Computed values

| formula | system | theory | remark | ΔE_seg, most stable site, referenced to the like site in bulk NiAl (negative for binding) [eV] |
|---|---|---|---|---|
| substitutional Ta on the Ni site at the Σ5(310)[001] symmetric tilt grain boundary of CsCl-type NiAl | 1.29 solute atoms per nm² | DFT (r2SCAN) | not checked against measurements | -2.23 |